Relaxed structures from a DFT study of a Si vacancy near the interface of Si3N4 on Si(111)

They can include metastable forms and reference structures, such as a clean host or a free molecule. Learned potentials proposed many of the starting structures, and made any amorphous part.

A periodic cell (H25N83Si171, charge -2), relaxed in r2SCAN:
279
Lattice="11.5491 0 0 0 13.3358 0 -0.9832 0.6514 26.3475" pbc="T T T"
Si 1.601 3.384 0.503
Si 7.413 6.498 0.469
Si 11.125 6.674 0.491
Si 3.601 6.921 0.575
Si 11.222 0.311 0.74
Si 5.261 3.593 0.706
Si 1.779 10.178 0.675
Si 5.681 10.209 0.72
Si 3.487 0.187 0.769
Si 9.312 10.232 0.941
Si 9.331 3.38 1.019
Si 7.481 0.186 1.153
Si 1.63 5.68 1.208
Si 11.308 8.991 1.293
Si 7.462 8.85 1.406
Si 5.424 5.751 1.548
Si 3.679 9.098 1.477
Si 1.572 12.398 1.512
Si 3.472 2.379 1.592
Si 7.243 2.475 1.635
Si 9.302 5.653 1.632
Si 5.457 12.408 1.567
Si 11.315 2.408 1.743
Si 9.423 12.42 1.813
Si 1.655 5.676 3.709
Si 11.31 9.008 3.746
Si 7.429 8.978 3.815
Si 3.623 9.065 3.848
Si 3.539 2.383 3.946
Si 5.484 5.734 3.925
Si 1.623 12.403 3.896
Si 5.465 12.418 3.919
Si 7.354 2.415 3.984
Si 9.324 5.687 3.997
Si 11.297 2.376 4.062
Si 9.409 12.392 4.096
Si 1.681 7.896 4.557
Si 9.377 7.94 4.646
Si 7.403 11.25 4.627
Si 3.545 4.603 4.702
Si 11.309 4.615 4.729
Si 5.504 7.948 4.704
Si 11.317 11.211 4.706
Si 3.558 11.286 4.676
Si 1.661 1.258 4.813
Si 5.455 1.288 4.781
Si 9.309 1.305 4.779
Si 7.366 4.606 4.805
Si 1.683 7.897 6.948
Si 9.356 7.93 7.008
Si -0.249 11.27 7.046
Si 3.574 11.332 7.038
Si 7.391 11.284 7.005
Si 5.458 1.291 7.149
Si 9.313 1.28 7.129
Si -0.24 4.576 7.118
Si 3.562 4.569 7.111
Si 5.492 7.953 7.059
Si 1.685 1.278 7.174
Si 7.348 4.573 7.179
Si 1.68 10.132 7.719
Si 9.332 10.173 7.73
Si -0.253 6.821 7.78
Si 3.586 6.796 7.841
Si 7.411 6.83 7.822
Si 5.474 10.187 7.825
Si 9.324 3.497 7.903
Si -0.279 13.517 7.872
Si 7.375 13.497 7.91
Si 1.674 3.482 8.043
Si 3.587 13.509 8.014
Si 5.425 3.459 8.104
Si 1.673 10.16 10.032
Si -0.256 6.834 10.123
Si 9.329 10.203 10.053
Si 3.611 6.776 10.212
Si 7.403 6.839 10.165
Si 5.48 10.21 10.186
Si -0.258 13.558 10.239
Si 9.299 3.471 10.267
Si 7.358 13.497 10.307
Si 3.588 0.363 10.394
Si 1.746 3.479 10.48
Si 5.363 3.431 10.605
Si -0.278 9.088 10.713
Si 3.548 9.024 10.84
Si 7.429 9.076 10.846
Si 1.716 12.373 10.812
Si 9.342 5.737 10.879
Si 9.35 12.393 10.895
Si 1.638 5.773 11.033
Si -0.309 2.475 11.116
Si 5.552 5.732 11.144
Si 5.411 12.379 11.131
Si 7.407 2.366 11.22
Si 3.453 2.559 12.095
Si -0.276 9.094 13
Si 1.664 12.427 13.124
Si 9.366 5.801 13.199
Si 3.482 9.067 13.154
Si 7.41 9.083 13.161
Si 9.377 12.36 13.217
Si 1.798 5.836 13.406
Si -0.255 2.57 13.524
Si 1.8 1.416 13.638
Si 5.588 5.751 13.56
Si 5.436 12.342 13.557
Si 7.506 2.291 13.662
Si 3.655 4.393 13.86
Si 9.374 8.044 13.869
Si -0.201 11.266 13.87
Si 5.44 8.099 14.003
Si 7.457 11.24 14.035
Si 1.533 8.078 14.07
Si 5.309 1.27 14.201
Si -0.225 5.04 14.188
Si 3.406 11.16 14.151
Si 9.59 1.088 14.297
Si 7.63 4.655 14.325
N 2.144 1.354 15.373
N 3.552 3.797 15.502
H 7.665 11.019 15.504
N 9.685 8.229 15.595
N 5.402 8.747 15.617
N 0.145 11.22 15.61
H 2.027 0.415 15.741
H 7.131 2.123 15.77
N -0.533 5.882 15.821
N 1.048 8.446 15.806
N 3.005 10.493 15.815
H 9.395 9.138 15.948
N 9.899 13.601 15.866
N 4.841 1.178 16.018
N 8.081 4.836 16.034
Si 3.417 2.177 16.14
H 6.174 8.435 16.201
Si -0.413 7.624 16.302
Si 1.333 10.127 16.308
H -0.33 3.168 16.613
Si 9.713 5.024 16.614
Si 4.31 9.611 16.611
Si -0.53 12.426 16.644
N 7.192 2.242 16.784
N 10.254 3.395 16.82
Si 3.989 4.345 17.122
Si 7.088 3.936 17.223
Si 8.81 13.36 17.19
Si 5.978 1.133 17.319
N 7.092 13.002 17.263
N 5.586 4.572 17.427
H 3.227 7.667 17.466
H 8.19 7.856 17.537
H 1.969 5.464 17.574
H 3.56 12.44 17.604
N 3.236 2.812 17.75
N 5.244 10.579 17.683
N 9.737 11.923 17.68
N 0.758 13.044 17.659
H 0.796 0.708 17.805
N 3.665 8.532 17.772
N 2.914 5.479 17.944
N 0.996 10.42 18.021
Si 6.643 11.509 18.029
N 10.851 8.161 18.05
N 9.59 5.805 18.155
Si 9.623 2.728 18.253
N 9.385 1.057 18.43
Si 9.29 7.43 18.392
N 7.884 10.367 18.531
N 3.257 12.165 18.534
N 8.148 3.622 18.625
Si 1.587 11.946 18.695
H 10.183 5.399 18.87
N 5.135 1.427 18.972
Si 0.1 9.345 19.033
H 0.158 3.517 19.114
Si 9.279 11.226 19.136
Si 4.49 11.158 19.186
Si 3.746 2.538 19.338
Si 4.446 8.379 19.272
N -0.62 2.937 19.396
N 6.141 8.124 19.358
H 7.333 1.059 19.543
N 5.924 12.071 19.486
Si 3.07 5.557 19.657
Si 7.366 9.257 19.67
Si 8.704 0.675 19.934
H 1.667 1.584 19.904
N 8.485 7.773 19.992
N 10.362 10.157 20.016
N 3.703 7.103 20.086
Si 5.594 13.599 20.147
N 4.049 4.144 20.195
Si 7.777 4.191 20.154
N 6.581 5.422 20.258
N 1.199 8.995 20.349
N 4.147 9.804 20.26
N 8.62 12.336 20.317
N 2.439 1.976 20.439
N 1.517 11.962 20.437
N 1.519 6.095 20.496
Si 6.83 7.016 20.456
Si 2.214 7.668 20.802
H 9.09 7.87 20.814
N 9.262 4.531 20.939
Si 10.367 3.177 20.966
N 9.171 1.832 21.147
N 6.762 3.25 21.22
Si 5.477 4.407 21.179
N 7.216 9.934 21.212
N 4.382 12.948 21.249
Si 1.369 10.485 21.364
N 6.564 0.674 21.563
Si 2.781 12.501 21.606
Si 7.756 11.55 21.705
N 0.317 3.913 21.771
Si 10.224 10.1 21.788
Si 0.659 5.571 21.875
Si 7.607 1.977 21.962
Si 3.78 9.637 22.023
N 6.531 7.355 22.133
Si 2.075 1.961 22.167
N 2.753 10.924 22.332
N 2.755 8.231 22.356
Si 9.419 5.038 22.528
N -0.841 6.205 22.522
Si 6.612 8.976 22.542
N 0.163 10.43 22.521
N 9.131 11.168 22.603
Si 5.494 13.142 22.557
N 2.422 13.678 22.741
N 5.163 4.992 22.839
N 9.616 8.695 22.764
H 2.616 5.49 23.048
N 6.541 11.898 23
N 5.088 9.553 23.061
N 0.606 1.928 23.18
N 3.329 2.696 23.216
N 8.044 5.505 23.326
N 1.694 5.877 23.252
N 9.95 3.636 23.43
Si 6.444 6.109 23.377
Si 0.097 3.53 23.483
N 7.812 1.913 23.663
Si 10.487 7.471 23.658
Si 1.986 7.535 23.76
Si 8.914 9.924 23.794
Si 3.292 1.079 24.007
Si 4.379 3.858 23.982
N 4.958 13.912 23.997
N 0.437 8.2 24.128
N 7.294 9.537 24.079
Si 5.951 10.661 24.068
Si 0.206 9.941 24.182
Si 6.352 1.535 24.55
Si 9.119 2.679 24.595
N 5.597 2.996 24.849
Si 0.589 1.714 24.891
N 10.184 10.161 24.906
Si 8.338 5.702 25.011
H 3.921 7.904 24.978
H 2.051 11.161 24.998
N 9.675 6.87 25.14
N 0.636 3.49 25.163
H 6.272 3.67 25.206
N 6.712 6.447 25.154
N 2.957 7.65 25.172
H 4.949 12.26 25.223
H 3.29 5.516 25.324
N 1.139 10.825 25.281
H 10.145 11.076 25.336
N 2.166 0.995 25.372
N 10.35 1.473 25.355
N 3.852 4.675 25.384
N 5.062 11.256 25.378
N 8.521 4.036 25.613
H 7.667 13.347 25.605
H 8.145 11.266 25.848
N 7.054 0.775 25.861

A periodic cell (H25N83Si171, charge -2), relaxed in r2SCAN:
279
Lattice="11.5491 0 0 0 13.3358 0 -0.9832 0.6514 26.3475" pbc="T T T"
Si 7.428 6.514 0.444
Si 1.614 3.401 0.492
Si 11.14 6.69 0.46
Si 3.612 6.937 0.554
Si 11.232 0.326 0.745
Si 5.274 3.609 0.703
Si 1.784 10.192 0.659
Si 5.685 10.217 0.713
Si 3.498 0.201 0.785
Si 9.321 10.253 0.93
Si 9.342 3.397 1.007
Si 7.497 0.2 1.153
Si 1.641 5.704 1.184
Si 11.315 9.011 1.277
Si 7.472 8.87 1.394
Si 5.44 5.777 1.523
Si 3.682 9.116 1.467
Si 1.58 12.409 1.511
Si 3.483 2.401 1.585
Si 7.257 2.493 1.621
Si 9.321 5.679 1.595
Si 5.471 12.419 1.552
Si 11.327 2.43 1.732
Si 9.438 12.436 1.817
Si 1.669 5.729 3.68
Si 11.321 9.052 3.732
Si 7.441 9.018 3.8
Si 3.631 9.105 3.839
Si 3.553 2.426 3.932
Si 9.351 5.749 3.941
Si 5.507 5.784 3.894
Si 1.631 12.436 3.89
Si 5.483 12.447 3.899
Si 11.308 2.422 4.045
Si 7.379 2.457 3.963
Si 9.424 12.428 4.098
Si 1.689 7.946 4.554
Si 9.39 7.99 4.63
Si 7.417 11.286 4.62
Si 5.477 1.323 4.736
Si 3.562 4.659 4.654
Si 7.413 4.666 4.735
Si 11.318 4.67 4.683
Si 5.516 7.993 4.692
Si 11.329 11.249 4.711
Si 3.571 11.33 4.667
Si 1.67 1.298 4.784
Si 9.328 1.346 4.769
Si 3.583 4.649 7.046
Si 1.688 7.961 6.951
Si 5.499 8.006 7.048
Si 9.367 7.992 6.992
Si 7.405 11.329 6.996
Si 3.587 11.379 7.032
Si 1.68 1.338 7.137
Si 5.501 1.341 7.089
Si 9.335 1.336 7.12
Si -0.246 4.66 7.057
Si 7.431 4.666 7.084
Si -0.238 11.323 7.051
Si 1.69 10.201 7.742
Si 9.341 10.224 7.735
Si -0.25 6.887 7.777
Si 3.59 6.856 7.834
Si 7.425 6.898 7.809
Si 5.487 10.241 7.824
Si -0.265 0.232 7.874
Si 7.399 0.207 7.891
Si 3.606 0.253 7.94
Si 1.662 3.569 7.923
Si 5.519 3.557 7.9
Si 9.356 3.555 7.894
Si -0.237 6.884 10.12
Si 9.333 10.24 10.061
Si 1.692 10.25 10.063
Si -0.25 0.28 10.246
Si 3.601 6.815 10.205
Si 7.398 6.892 10.154
Si 5.474 10.258 10.186
Si 3.624 0.374 10.32
Si 9.352 3.534 10.275
Si 1.688 3.605 10.314
Si 5.541 3.562 10.286
Si 7.393 13.546 10.288
Si -0.263 9.145 10.724
Si 3.549 9.065 10.844
Si 9.343 5.808 10.881
Si 7.423 9.123 10.866
Si 9.367 12.426 10.903
Si 1.716 12.476 10.896
Si -0.257 2.508 11.149
Si 1.64 5.835 11.094
Si 5.55 5.766 11.122
Si 5.445 12.445 11.13
Si 7.441 2.409 11.189
Si 3.627 2.622 11.261
Si -0.287 9.15 13.01
Si 9.323 5.858 13.201
Si 3.434 9.051 13.153
Si 7.304 9.061 13.188
Si 9.361 12.355 13.228
Si 1.705 12.591 13.22
Si 5.423 5.458 13.529
Si 1.871 5.735 13.461
Si -0.265 2.618 13.575
Si 5.359 12.424 13.552
Si 7.509 2.318 13.671
Si 3.781 3.198 13.815
Si 9.336 8.111 13.867
Si -0.165 11.331 13.871
Si 1.81 1.566 14.027
Si 5.332 7.936 13.985
Si 1.482 8.014 14.029
Si 7.384 11.269 14.015
Si -0.244 5.117 14.135
Si 3.377 11.155 14.152
Si 9.573 1.086 14.288
Si 7.6 4.675 14.305
Si 5.278 1.341 14.364
H 7.571 11.072 15.489
N 3.537 3.57 15.552
N 9.665 8.264 15.592
N 5.343 8.628 15.593
N 0.162 11.232 15.619
N 1.92 1.312 15.757
H 7.129 2.048 15.786
N -0.565 5.894 15.799
N 1.025 8.428 15.782
N 3.001 10.461 15.806
N 9.87 13.583 15.86
N 8.067 4.811 16.023
H 9.389 9.168 15.967
N 4.786 1.088 16.132
H 6.098 8.277 16.18
H 1.51 0.543 16.274
Si -0.438 7.622 16.285
Si 1.33 10.095 16.297
Si 3.315 2.04 16.362
H -0.336 3.141 16.581
Si 9.704 5.007 16.588
Si 4.298 9.555 16.59
Si -0.573 12.392 16.655
N 7.181 2.191 16.798
N 10.255 3.38 16.81
Si 3.988 4.26 17.104
Si 7.087 3.898 17.21
Si 8.783 13.347 17.187
N 7.075 12.978 17.294
Si 5.966 1.099 17.383
N 5.581 4.514 17.422
H 3.236 7.618 17.462
H 8.171 7.819 17.53
H 1.992 5.442 17.554
H 3.522 12.402 17.57
N 5.235 10.538 17.656
N 9.682 11.887 17.657
N 3.652 8.495 17.767
N 0.65 13.018 17.757
N 3.215 2.796 17.887
N 2.939 5.44 17.921
N 10.832 8.141 18.043
N 1 10.377 18.016
Si 6.626 11.473 18.029
N 9.582 5.778 18.141
H 0.404 0.58 18.16
Si 9.632 2.707 18.241
N 9.4 1.03 18.426
Si 9.277 7.401 18.381
N 7.866 10.336 18.53
N 3.23 12.13 18.506
N 8.152 3.589 18.616
Si 1.562 11.907 18.709
H 10.224 5.396 18.828
N 5.148 1.406 19.033
Si 0.091 9.316 19.025
H 0.15 3.518 19.099
Si 9.259 11.198 19.127
Si 4.463 11.119 19.15
Si 4.441 8.348 19.262
Si 3.768 2.52 19.434
N -0.601 2.903 19.384
N 6.135 8.096 19.357
N 5.889 12.031 19.481
H 7.349 1.059 19.554
Si 3.083 5.526 19.637
Si 7.357 9.23 19.673
Si 8.712 0.653 19.93
H 1.63 1.756 19.92
N 8.48 7.75 19.987
N 10.356 10.142 20.005
Si 7.783 4.16 20.144
N 3.704 7.072 20.076
N 4.061 4.132 20.233
N 4.134 9.776 20.245
Si 5.589 13.55 20.174
N 6.593 5.394 20.259
N 1.187 8.964 20.348
N 8.609 12.312 20.307
N 1.525 11.934 20.448
N 2.447 1.933 20.499
N 1.522 6.064 20.474
Si 6.833 6.99 20.451
Si 2.213 7.638 20.785
H 9.091 7.847 20.805
N 9.27 4.501 20.928
Si 10.378 3.152 20.954
N 9.19 1.803 21.148
N 6.772 3.221 21.219
Si 5.495 4.39 21.193
N 7.213 9.916 21.212
N 4.383 12.937 21.284
Si 1.373 10.453 21.364
N 6.589 0.629 21.572
Si 2.782 12.475 21.628
Si 7.751 11.536 21.704
N 0.317 3.89 21.763
Si 10.222 10.09 21.776
Si 0.663 5.549 21.856
Si 7.622 1.949 21.958
Si 3.783 9.608 22.012
N 6.532 7.334 22.126
Si 2.086 1.918 22.207
N 2.76 8.202 22.338
N 2.755 10.89 22.337
Si 9.429 5.02 22.513
N -0.836 6.192 22.498
Si 6.615 8.954 22.538
N 0.159 10.419 22.514
N 9.129 11.154 22.599
Si 5.506 13.122 22.58
N 9.616 8.682 22.748
N 5.182 4.972 22.848
N 2.433 13.637 22.788
H 2.616 5.468 23.04
N 6.542 11.869 23.011
N 5.088 9.524 23.057
N 0.615 1.913 23.194
N 3.346 2.667 23.241
N 1.693 5.857 23.24
N 8.056 5.495 23.313
N 9.961 3.628 23.431
Si 6.455 6.095 23.372
Si 0.107 3.519 23.477
Si 10.494 7.46 23.632
N 7.825 1.905 23.661
Si 1.988 7.518 23.743
Si 8.914 9.905 23.785
Si 3.311 1.057 24.036
Si 4.394 3.841 23.989
N 4.981 13.898 24.021
N 0.442 8.189 24.111
N 7.297 9.512 24.078
Si 5.949 10.631 24.066
Si 0.206 9.929 24.172
Si 6.372 1.532 24.557
Si 9.129 2.675 24.593
Si 0.6 1.715 24.905
N 5.612 2.989 24.863
H 3.923 7.912 24.949
N 10.184 10.144 24.898
Si 8.354 5.7 24.995
H 2.047 11.161 24.975
N 6.728 6.446 25.14
N 9.688 6.87 25.117
N 0.649 3.493 25.159
H 6.291 3.667 25.207
N 2.962 7.652 25.152
H 4.962 12.246 25.205
H 3.314 5.524 25.309
N 1.138 10.823 25.267
H 10.144 11.066 25.315
N 2.175 0.996 25.392
N 10.36 1.476 25.361
N 3.866 4.678 25.38
N 5.058 11.241 25.368
N 8.53 4.038 25.603
H 7.693 13.35 25.614
H 8.156 11.292 25.837
N 7.088 0.785 25.868

A periodic cell (H25N83Si171, charge -1, net moment 1 μB), relaxed in r2SCAN:
279
Lattice="11.5491 0 0 0 13.3358 0 -0.9832 0.6514 26.3475" pbc="T T T"
Si 1.6 3.386 0.5
Si 7.413 6.5 0.465
Si 11.126 6.677 0.486
Si 3.6 6.926 0.572
Si 11.219 0.314 0.738
Si 5.259 3.596 0.702
Si 1.778 10.181 0.672
Si 5.679 10.211 0.718
Si 3.485 0.189 0.766
Si 9.311 10.236 0.935
Si 9.329 3.383 1.014
Si 7.478 0.188 1.151
Si 1.629 5.684 1.2
Si 11.306 8.996 1.283
Si 7.46 8.854 1.399
Si 5.422 5.755 1.54
Si 3.676 9.103 1.475
Si 1.569 12.4 1.506
Si 3.47 2.382 1.585
Si 7.24 2.479 1.627
Si 9.303 5.656 1.626
Si 5.454 12.41 1.562
Si 11.312 2.411 1.737
Si 9.421 12.423 1.809
Si 1.65 5.683 3.699
Si 11.304 9.014 3.737
Si 7.424 8.984 3.807
Si 3.617 9.074 3.845
Si 3.533 2.389 3.937
Si 5.48 5.743 3.915
Si 1.616 12.408 3.889
Si 5.46 12.422 3.912
Si 7.349 2.422 3.974
Si 9.321 5.696 3.987
Si 11.288 2.382 4.054
Si 9.402 12.397 4.091
Si 1.674 7.904 4.547
Si 9.372 7.948 4.637
Si 7.396 11.255 4.619
Si 3.54 4.611 4.685
Si 11.304 4.621 4.718
Si 5.498 7.956 4.695
Si 11.31 11.217 4.699
Si 3.551 11.296 4.672
Si 1.652 1.263 4.797
Si 5.45 1.294 4.766
Si 9.301 1.31 4.77
Si 7.364 4.616 4.787
Si 1.673 7.905 6.937
Si 9.347 7.94 6.998
Si 5.484 7.961 7.049
Si -0.26 11.278 7.039
Si 3.564 11.339 7.035
Si 7.382 11.289 6.996
Si 5.454 1.301 7.131
Si 9.301 1.288 7.119
Si -0.257 4.589 7.106
Si 3.559 4.583 7.091
Si 1.667 1.282 7.154
Si 7.348 4.59 7.155
Si 1.668 10.14 7.71
Si 9.323 10.18 7.723
Si -0.263 6.832 7.771
Si 3.577 6.807 7.827
Si 7.403 6.841 7.813
Si 5.464 10.195 7.818
Si 9.311 3.505 7.894
Si 7.365 13.502 7.898
Si 11.255 13.524 7.864
Si 1.663 3.491 8.002
Si 3.576 13.529 7.992
Si 5.43 3.475 8.064
Si 1.662 10.165 10.021
Si 9.317 10.203 10.046
Si -0.271 6.843 10.112
Si 3.602 6.785 10.196
Si 7.386 6.847 10.156
Si 5.46 10.216 10.178
Si -0.283 13.562 10.232
Si 9.268 3.486 10.26
Si 7.348 13.502 10.294
Si 3.559 0.362 10.376
Si 1.658 3.514 10.43
Si 5.344 3.449 10.545
Si -0.288 9.095 10.714
Si 3.533 9.028 10.835
Si 7.413 9.085 10.844
Si 1.685 12.375 10.813
Si 9.326 5.75 10.876
Si 9.333 12.391 10.893
Si 1.629 5.794 11.029
Si -0.353 2.473 11.122
Si 5.537 5.738 11.134
Si 5.396 12.396 11.112
Si 7.373 2.368 11.204
Si 3.361 2.536 11.866
Si -0.282 9.075 13
Si 3.473 9.048 13.149
Si 1.639 12.404 13.123
Si 9.362 5.799 13.196
Si 7.4 9.074 13.159
Si 9.365 12.347 13.214
Si 1.805 5.814 13.397
Si -0.246 2.577 13.528
Si 5.394 12.29 13.529
Si 1.815 1.388 13.614
Si 5.582 5.747 13.557
Si 7.518 2.309 13.652
Si 3.673 4.361 13.842
Si 9.368 8.04 13.876
Si -0.218 11.243 13.879
Si 5.433 8.094 14.004
Si 7.446 11.236 14.031
Si 1.531 8.062 14.075
Si -0.224 5.046 14.192
Si 3.373 11.132 14.152
Si 5.455 1.143 14.344
Si 9.606 1.065 14.301
Si 7.626 4.669 14.337
N 2.193 1.325 15.341
N 3.578 3.769 15.49
H 7.624 11.04 15.505
N 9.685 8.226 15.597
N 5.403 8.751 15.611
N 0.142 11.207 15.612
H 2.048 0.395 15.72
H 7.179 2.113 15.793
N -0.531 5.878 15.819
N 1.048 8.436 15.805
N 3.001 10.485 15.815
N 9.904 13.593 15.869
N 8.087 4.835 16.037
H 9.386 9.127 15.961
N 4.867 1.15 16.054
Si 3.43 2.162 16.146
H 6.182 8.446 16.192
Si -0.414 7.62 16.309
Si 1.332 10.116 16.314
H -0.321 3.172 16.633
Si 9.72 5.019 16.621
Si 4.314 9.609 16.615
Si -0.524 12.416 16.651
N 7.203 2.246 16.805
N 10.257 3.388 16.821
Si 3.997 4.337 17.118
Si 7.096 3.941 17.233
Si 8.823 13.354 17.203
N 7.103 13.002 17.274
Si 6.004 1.135 17.368
N 5.591 4.572 17.421
H 3.231 7.664 17.465
H 8.196 7.848 17.54
H 1.97 5.453 17.57
H 3.564 12.436 17.603
N 3.25 2.798 17.745
N 5.248 10.58 17.68
N 9.743 11.917 17.685
N 0.767 13.041 17.653
H 0.767 0.701 17.833
N 3.669 8.529 17.77
N 2.916 5.465 17.937
N 10.853 8.159 18.05
N 0.998 10.416 18.022
Si 6.648 11.506 18.037
N 9.6 5.803 18.157
Si 9.629 2.727 18.262
N 9.397 1.054 18.437
Si 9.293 7.426 18.4
N 7.888 10.364 18.532
N 3.261 12.163 18.533
N 8.155 3.626 18.631
Si 1.592 11.941 18.697
H 10.176 5.389 18.882
N 5.145 1.427 18.985
Si 0.102 9.342 19.037
H 0.164 3.52 19.125
Si 9.282 11.221 19.143
Si 4.492 11.155 19.188
Si 3.748 2.537 19.345
Si 4.45 8.376 19.272
N -0.614 2.938 19.402
N 6.145 8.121 19.357
H 7.344 1.061 19.546
N 5.925 12.07 19.488
Si 3.071 5.553 19.653
Si 7.369 9.254 19.674
Si 8.712 0.672 19.942
H 1.681 1.553 19.907
N 8.488 7.77 19.996
N 10.365 10.152 20.018
N 3.705 7.098 20.079
N 4.053 4.14 20.191
Si 7.781 4.191 20.163
Si 5.596 13.592 20.159
N 6.583 5.419 20.257
N 1.202 8.991 20.349
N 4.15 9.802 20.258
N 8.622 12.333 20.319
N 2.441 1.976 20.437
N 1.52 11.959 20.436
N 1.523 6.09 20.492
Si 6.83 7.013 20.458
Si 2.218 7.664 20.801
H 9.091 7.867 20.82
N 9.268 4.532 20.94
Si 10.373 3.175 20.975
N 9.175 1.831 21.151
N 6.764 3.247 21.22
Si 5.479 4.404 21.18
N 7.218 9.933 21.214
N 4.384 12.944 21.254
Si 1.372 10.481 21.365
N 6.569 0.669 21.566
Si 2.781 12.499 21.609
Si 7.759 11.548 21.711
N 0.325 3.91 21.773
Si 10.226 10.096 21.791
Si 0.664 5.57 21.876
Si 7.61 1.975 21.965
Si 3.783 9.635 22.024
N 6.53 7.354 22.133
Si 2.073 1.964 22.168
N 2.755 10.922 22.332
N 2.76 8.228 22.353
Si 9.422 5.04 22.529
N -0.836 6.203 22.522
Si 6.614 8.975 22.544
N 0.165 10.428 22.521
N 9.134 11.165 22.606
Si 5.497 13.139 22.563
N 2.422 13.68 22.738
N 5.164 4.991 22.837
N 9.617 8.693 22.764
H 2.623 5.495 23.044
N 6.544 11.896 23.005
N 5.09 9.552 23.062
N 0.604 1.926 23.18
N 3.328 2.697 23.215
N 8.045 5.507 23.324
N 1.7 5.878 23.25
N 9.952 3.634 23.427
Si 6.444 6.108 23.377
Si 0.099 3.529 23.485
N 7.812 1.914 23.665
Si 10.491 7.47 23.657
Si 1.989 7.536 23.759
Si 8.915 9.92 23.797
Si 3.291 1.08 24.005
Si 4.378 3.858 23.981
N 4.958 13.914 23.998
N 0.441 8.2 24.128
N 7.296 9.534 24.082
Si 5.952 10.659 24.07
Si 0.209 9.94 24.183
Si 6.351 1.538 24.551
Si 9.12 2.679 24.594
N 5.596 2.999 24.85
Si 0.588 1.712 24.89
N 10.187 10.16 24.908
Si 8.34 5.703 25.008
H 3.925 7.906 24.978
H 2.053 11.164 24.998
N 9.676 6.871 25.137
N 0.636 3.49 25.162
H 6.273 3.674 25.202
N 6.713 6.447 25.153
N 2.959 7.656 25.171
H 4.947 12.26 25.219
H 3.283 5.515 25.32
N 1.141 10.828 25.28
H 10.147 11.081 25.327
N 2.165 0.994 25.37
N 10.349 1.474 25.354
N 3.85 4.678 25.382
N 5.06 11.256 25.377
N 8.522 4.038 25.609
H 7.661 13.344 25.604
H 8.143 11.272 25.842
N 7.053 0.776 25.861
